[r2SCAN meta-GGA] TiSiTe3 (P-1, no. 2): largest atomic moment = 0.84 μB, magnetisation = 0.00 T, lead of parallel spins over the best other order = -18 meV per magnetic atom
[r2SCAN meta-GGA] Al5Mn2 (P6_3/mmc, no. 194): density = 3.97 g/cm³, energy above competing phases = 12 meV/atom, cohesive energy = 3.72 eV/atom, states at Fermi level = 0.28 per eV per atom
[r2SCAN meta-GGA] TaB6 (P-3m1, no. 164): net magnetic moment = 0.00 μB/atom
[r2SCAN meta-GGA] LiRbCl2 (P3_121, no. 152): formation energy = -2.15 eV/atom
[r2SCANh] niobium(IV) oxide (P-1, no. 2): calculated band gap = 0.75 eV; vs expt.: NbO2 (I41/a): band gap = 0.88 eV
[r2SCAN meta-GGA] Pd4Fe12N3 (Pmm2, no. 25): formation energy = -0.11 eV/atom
[r2SCAN meta-GGA] Al2CoMn5Ta4 (P-4m2, no. 115) (remark: the magnetic order is undecided): largest atomic moment = 2.96 μB, magnetisation = 0.24 T, size of the spin polarisation at Fermi level = 45 %, lead of parallel spins over the best other order = 5 meV per magnetic atom
[r2SCAN meta-GGA] Zr10Ba6O11 (P4mm, no. 99), non-spin-polarized: volume = 21.8 Å³/atom
[r2SCAN meta-GGA] MoZn3O5 (P1, no. 1): density = 5.95 g/cm³, energy above competing phases = 81 meV/atom, cohesive energy = 4.42 eV/atom
[r2SCAN meta-GGA] Mg2Sb2O7 (Fd-3m, no. 227): density = 5.26 g/cm³, energy above competing phases = 143 meV/atom, cohesive energy = 4.58 eV/atom
[r2SCAN meta-GGA] InMnSi (P-1, no. 2) (remark: the magnetic order is undecided): net magnetic moment = 0.70 μB/atom
[r2SCAN+U] CrIn2O3 (P-1, no. 2): formation energy = -1.75 eV/atom
[AFQMC on cohesion (against r2SCAN)] cristobalite-type boron arsenate: correction by AFQMC to the cohesive energy = 0.01 eV per atom
[r2SCAN meta-GGA] Ba3Sb2P4 (P2_1/c, no. 14): formation energy = -0.91 eV/atom
[HSEsol] Ba2Sb2Te5 (P2_12_12_1, no. 19): net magnetic moment = 0.00 μB/atom
[r2SCAN meta-GGA] TaAuO4 (Cmmm, no. 65): volume = 14.0 Å³/atom
[r2SCAN meta-GGA] wurtzite GeSi (P6_3mc, no. 186): net magnetic moment = 0.00 μB/atom
[r2SCAN meta-GGA] SmTc2Si2 (I4/mmm) (remark: 4f moments left out; the magnetic order is undecided): largest atomic moment = 0.34 μB, magnetisation = 0.11 T, size of the spin polarisation at Fermi level = 8 %, lead of parallel spins over the best other order = 3 meV per magnetic atom
[r2SCAN meta-GGA] ScSrO2 (Pmn2_1, no. 31) (remark: the magnetic order is undecided): net magnetic moment = 0.00 μB/atom
[r2SCAN+rVV10] MnNiTe3 (P3m1, no. 156): calculated band gap = 0.00 eV
[r2SCAN+rVV10] SnZnK2 (P6_3/mmc, no. 194): volume = 32.6 Å³/atom
[r2SCAN meta-GGA] CsCl-type ZnMn: largest atomic moment = 3.83 μB, magnetisation = 0.00 T, size of the spin polarisation at Fermi level = 0.00 %, lead of parallel spins over the best other order = -25 meV per magnetic atom; vs expt.: Mn0.50Zn0.50 (alloy, β1, CsCl type, Pm-3m): ordered moment = 3.4 μB (for Mn, canted, total Mn moment, neutron diffraction)
[r2SCAN meta-GGA] WAlO4 (Cmmm, no. 65), non-spin-polarized: density = 7.68 g/cm³, cohesive energy = 6.48 eV/atom, states at Fermi level = 0.138 per eV per atom; vs expt.: WAlO4 (C2/m): density = 7.69 g/cm³ (single crystal)
[HSE06 hybrid DFT] h-indium manganite (P6_3cm, no. 185): calculated band gap = 2.49 eV
[r2SCAN+rVV10] GaAu3ZnSe4 (P2/m, no. 10): density = 8.16 g/cm³, energy above competing phases = 61 meV/atom, cohesive energy = 3.35 eV/atom, states at Fermi level = 0.14 per eV per atom
[r2SCAN meta-GGA] Cr6Ti3Zr3Ge5Si (P-62m, no. 189), (11-23)-oriented surface: surface energy = 2.01 J/m2
[r2SCAN meta-GGA] Cu3Mo (P-1, no. 2): net magnetic moment = 0.00 μB/atom
[optB86b-vdW] TiTl2 (C2/m), no spin: formation energy = 0.35 eV/atom
[r2SCAN+rVV10] ZrY2GeTe6 (C2/m, no. 12): calculated least direct gap = 1.06 eV
[r2SCAN+U] Cu2ThO4 (P42/nnm): density = 8.06 g/cm³, energy above competing phases = 182 meV/atom
[r2SCAN meta-GGA] CaBaB4C4 (P4/mbm, no. 127), (001)-oriented surface: surface energy = 0.92 J/m2
[r2SCAN meta-GGA] Co2In2Si3 (P-3m1): volume = 16.2 Å³/atom